{"compound": "β-Si3N4(0001) with 6.0 NH2 and 6.0 NH per nm²", "system": "etch step (*N)2(*NH)Ti(NH2) + HF(g) → (*N)2(*NH)TiF + NH3(g) (HF replacing NH2; Ti in place of the reacting Si atom), 1.50 nm² cell", "method": "r²SCAN+rVV10", "highest occupied orbital energy of the initial slab on the absolute vacuum scale [eV]": -4.27, "LUMO level of the slab before the etch step (E_vac = 0) [eV]": -1.27, "highest occupied orbital energy ε_HOMO of the slab relative to E_vac (post-step, any volatile product removed) [eV]": -4.51, "E_LUMO of the reacted slab (E_vac = 0, any gas product removed) [eV]": -1.59}
{"compound": "vanadium trialuminide", "space_group": "I4/mmm", "system": "O interstitial paired with an Al vacancy (Oᵢ–Vac_{Al}), vacancy on the 4d Al site of the D0₂₂ structure", "method": "RPBE", "remark": "not checked against measurements; it's magnetic in only some functionals", "relative formation energy of O (most stable site = 0) under extreme Al-rich conditions, at which a native defect forms at no energy cost [eV]": 2.88, "relative formation energy of O (most stable site = 0) under extreme V-rich conditions, at which a native defect forms at no energy cost [eV]": 0.55, "defect formation energy relative to the lowest-energy O site, with chemical potentials halfway between their extremes [eV]": 1.49}
{"compound": "Ge(100)-(2×1), with one Cl on each dimer atom", "system": "C atom (in C8H24HfN4; bonded to 3 H and N; C-N 1.45 Å; one of 6 alike) of reacted Hf(NMe2)4 (turned into C8H24ClHfN4 (with Cl from the slab, on Ge)), coverage 0.78 per nm²", "method": "r²SCAN+rVV10", "remark": "other products may be lower", "shortest C–H bond length [angstrom]": 1.09, "d_max(C–H) [angstrom]": 1.10, "height above the topmost non-hydrogen atom of the adsorbate-free surface [angstrom]": 3.5}
{"compound": "amorphous Ga-Zn oxide (Ga:Zn = 1:5)", "system": "O atom (neighbours Ga at 1.84 Å (which has 3 O), Ga at 1.88 Å (4 O), Zn at 2.05 Å (4 O); 2.51 Å from the defect) at an O vacancy (charge +1; the missing O was bonded to 1 Ga and 3 Zn; nearest metals Ga at 1.7 Å, Zn at 2.0 Å, Zn at 2.6 Å, Zn at 2.8 Å and Ga at 3.2 Å)", "method": "HSE06 on r²SCAN geometries", "remark": "not checked against measurements; a learned potential made the glass; this form is never the stable one in HSE06", "Fermi contact coupling A_iso of ¹⁷O [MHz]": -36.0, "smallest-magnitude principal value of the ¹⁷O hyperfine tensor [MHz]": -18.6, "intermediate-magnitude principal component of the oxygen-17 hyperfine interaction [MHz]": -19.3, "¹⁷O HFC tensor principal value of greatest magnitude [MHz]": -70.0}
{"compound": "the reaction Al(iPr-amd)(CH3)* → Al(CH3)* + iPr-amd* on Al/Cu-terminated η2-CuAl(001) (axes b < c < a)", "system": "iPr-amd: N,N'-diisopropylacetamidinate", "method": "RPBE//rev-vdW-DF2", "remark": "this method puts whole depositions too far uphill", "reaction energy with each species adsorbed separately [eV]": -0.32}
{"compound": "trimolybdenum silicide", "space_group": "Pm-3n", "system": "Rh diffusion by exchange with a vacancy, substitutional on the Mo site, paired with a Mo vacancy, chemical potentials limited by the elemental phases or spontaneous vacancy formation, competing compounds neglected", "method": "optB86b-vdW on r²SCAN geometries", "remark": "the same calculation in r2SCAN missed its lab check; an upper bound; diffusion in real samples may be far faster", "activation energy of diffusion with equilibrium vacancies, Mo-rich [eV]": 4.20, "activation energy of diffusion with equilibrium vacancies, Si-rich [eV]": 3.79}
{"compound": "the gas-phase abstraction Cu(P(CH3)3)Cp + O → Cu(P(CH2)(CH3)2)Cp + OH", "method": "ωB97X-D3(BJ)", "reaction entropy ΔS_r (298 K, 1 bar) [J/(mol K)]": 37.8, "ZPE contribution to the enthalpy of reaction [kJ mol⁻¹]": -14.9}
{"compound": "3-atom cobalt nucleus on α-cristobalite SiO₂(101) bearing 4.9 single (non-geminal) silanols per nm²", "system": "lowest-energy isomer identified, without surface reaction", "method": "rev-vdW-DF2", "remark": "the same calculation in r2SCAN+rVV10 missed its lab check; may include a change of the surface itself; rests on an intact structure that is metastable against reacting with the surface", "binding energy per atom relative to isolated adatoms (positive = bound) [eV]": 1.59, "binding energy of one atom to the rest of the adsorbed cluster, relative to an isolated adatom (positive if bound) [eV]": 2.25, "formation energy per atom relative to the bulk metal [eV]": 2.94, "average binding energy per atom of the supported cluster, free-atom reference (positive = bound) [eV]": 2.23}
{"compound": "ScF3(100) at its sixfold site", "system": "reaction Sc* + 3 F* + 2 PMe3(g) → Sc vacancy + ScF3(PMe3)2(g) at a top Sc atom (originally bonded to 6 F), 1.62 nm² cell", "method": "HSE06-D3(BJ)//r²SCAN+rVV10", "remark": "not checked against measurements; includes a rearrangement of the surface; the vacancy's form may be peculiar to r2SCAN+rVV10", "overall reaction energy per atom removed [eV]": 2.84}
{"compound": "F loss from SiF₄* to give SiF₃* and F* on the Si-terminated (10-12) facet of NbSi₂ already carrying 5.2 Cl adatoms per nm²", "system": "slab area 1.53 × 10⁻¹⁴ cm² per cell", "method": "rev-vdW-DF2", "remark": "this method missed its lab check on clean surfaces' barriers", "E_TS − E_IS, with the adsorbed reactant as initial state [eV]": 1.14, "reverse barrier height, E_b,rev, from products at infinite separation on the surface [eV]": 1.40, "transition-state energy referenced to the vapor-phase reactant [eV]": 0.90, "difference in gas-referenced transition-state energy between the covered and clean surfaces (covered − clean) [eV]": 0.48}
{"compound": "the gas-phase abstraction Mo(PhMe)2 + OH → Mo(cyclo[C(CH2)CHCHCHCHCH])(PhMe) + H2O", "method": "ωB97X-D3(BJ)", "first reactant's reacting C–H bond length [angstrom]": 1.10, "BO_Mayer(C–H) of the reacting bond in reactant 1": 0.96, "first reactant's Hirshfeld charge on molybdenum [e]": 0.24, "Hirshfeld charge of the reaction-site C atom in the first reactant [e]": -0.11}
{"compound": "2H-MoS2 (P63/mmc) with Te on 1% of the S sites (3.7×10²⁰ cm⁻³)", "system": "bulk layered crystal, periodic array of neutral dopants, at the undoped r2SCAN+rVV10 lattice, no spin-orbit coupling", "method": "TASK on r²SCAN+rVV10 geometries", "remark": "not checked against measurements", "folding-corrected conduction band slope dE/dk relative to the undoped band's, at the energy one electron per dopant would fill up to": 1.04, "unfolded CB spectral weight at E_F assuming 1 e⁻ per dopant [%]": 96, "Te contribution to the conduction band at the energy reached by filling it with one electron per dopant [%]": 0.8, "contribution of the replaced host atom to the conduction band before doping, at the Fermi level for one electron per dopant [%]": 0.3}
{"compound": "cluster of 6 Fe atoms on the bare GaN(10-10) surface", "system": "non-reacted adsorption configuration", "method": "r²SCAN+rVV10", "remark": "this method missed its lab check; a larger cell may hold a lower, longer shape; the flat form isn't level", "energy change on going from the flat-lying to the heaped or upright form [eV]": 0.20}
{"compound": "zinc blende GaN co-doped with 37.5% Mg and 12.5% W on the cation sites", "system": "fully relaxed, single Ga₂₄Mg₁₈W₆N₄₈ SQS", "method": "HSE06 on r²SCAN+rVV10 geometries", "remark": "not checked against measurements", "ΔE relative to wurtzite [meV per formula unit]": -27.6}
{"compound": "single Ru adatom on Si(100)-(2×1), with one OH and one H on each dimer, and every OH on the same side of the row", "system": "surface reactions not excluded", "method": "r²SCAN+rVV10", "remark": "this method missed its lab check; may include a change of the surface itself; an atom lies within the surface; it reacts with the surface, and a lower structure may well be missing", "binding energy relative to the free atom (positive = bound) [eV]": 5.76}
{"compound": "cubic yttrium oxide", "space_group": "Ia-3", "system": "Hf-for-Y substitution paired with an O vacancy (HfY–VO), global-minimum configuration found for each charge state", "method": "DD-r²SCAN", "remark": "not checked against measurements", "lowest principal elastic dipole moment at charge +1 and E_F = E_v (positive sign: defect expands the lattice) [eV]": -8.3, "elastic dipole tensor, middle principal component, q = +1, E_F at VBM, positive if the defect expands the lattice [eV]": -6.4, "maximum principal elastic dipole, charge +1, E_F − E_VBM = 0 (positive for expansion) [eV]": -4.2}
{"compound": "molybdenum", "space_group": "Im-3m", "system": "free-standing (110) nanofilm (thickness 4.91 nm), conduction along [1-1-1] at 300 K, 22 atomic planes thick", "method": "PBEsol on rescaled r²SCAN geometries", "remark": "not checked against measurements", "width-normalised ballistic conductance for a chemical potential shift of -0.2 eV [G₀/nm]": 76.6, "width-normalised ballistic conductance for a chemical potential shift of -0.1 eV [G₀/nm]": 78.0, "width-normalised ballistic conductance for a chemical potential shift of +0.1 eV [G₀/nm]": 85.5, "width-normalised ballistic conductance for a chemical potential shift of +0.2 eV [G₀/nm]": 93.6}
{"compound": "single Na adatom on one-layer MoSe₂", "method": "r²SCAN+rVV10", "remark": "this method missed its lab check on metal adatoms; may depend on the cell and k-mesh", "adsorption energy relative to the free atom (negative = bound) [eV]": -1.126}
{"compound": "Ca interstitial in a-Zn₂SiO₄", "system": "most stable site in each amorphous cell, cell-averaged", "method": "r2SCAN meta-GGA", "remark": "not checked against measurements; a learned potential made the glass; charge or spin leaves the guest in some cells; a charge between them is left out, as it didn't stay on the guest", "ε(2+/0) − E_v [eV]": 2.59}
{"compound": "wurtzite AlN(0001) capacitor with short-circuited Al(111) electrodes", "system": "8 cation planes thick, fcc Al strained to fit the film, abrupt single-domain model, polarized from bottom to top, with one N vacancy in the layer of cation plane 7 from the bottom, one per 58 Å², neutral cell", "method": "r²SCAN+rVV10", "remark": "not checked against measurements; an electrode reconstructed", "formation energy of a vacancy with respect to N₂ at 0 K, without correction [eV]": 5.61, "Bader electron transfer from the defect to the bottom electrode atoms": 0.11, "electrons transferred from defect to top-electrode atoms (Bader)": -0.25}
{"compound": "freestanding (111)-oriented HfO₂ thin film 5 cation layers thick, cut from the ferroelectric orthorhombic Pca2_1 phase", "system": "P ∥ c, 4 × (O → 2 F) per face, 45 Å² cell", "method": "PBEsol on r²SCAN+rVV10 geometries", "remark": "not checked against measurements", "E_vac at the face with positive polarisation charge referenced to E_vac at the face with negative polarisation charge [eV]": -0.46}
{"compound": "amorphous In-Zn-O with In:Zn = 5:1", "system": "In atom (bonded to 6 O at 2.11 to 2.19 Å), melt-quench model no. 5, without defects", "method": "HSE06 on r²SCAN geometries", "remark": "such values missed their lab check, which had only other elements; a learned potential made the glass", "QCC C_Q for In-115 [MHz]": 105}
{"compound": "amorphous In-Ga-O with In:Ga = 1:1", "system": "O atom (bonded to 1 In and 2 Ga; 2.58 Å from the defect) at an O vacancy (charge +2; the missing O was bonded to 3 Ga; nearest metals Ga at 2.2 Å, Ga at 2.2 Å, Ga at 2.8 Å, Ga at 2.9 Å and Ga at 3.5 Å)", "method": "r2SCAN meta-GGA", "remark": "such values missed their lab check; a learned potential made the glass", "electric quadrupole coupling constant C_Q of the O-17 nucleus [MHz]": 5.53, "quadrupolar asymmetry": 0.73}
{"compound": "wurtzite aluminum nitride", "space_group": "P6₃mc", "system": "Zr-for-Al substitution paired with a N vacancy (ZrAl–VN), in the q = -2 charge state", "method": "r2SCAN meta-GGA", "remark": "the vacancy's electrons may be shared out unevenly", "Al Bader charge (mean of 3 atoms, 3.3 Å from defect centre) [e]": 2.39, "N Bader charge (mean of 4 atoms, 3.3 Å from defect centre) [e]": -2.42, "N Bader charge (mean of 2 atoms, 3.6 Å from defect centre) [e]": -2.42, "N Bader charge (mean of 2 atoms, 3.8 Å from defect centre) [e]": -2.40}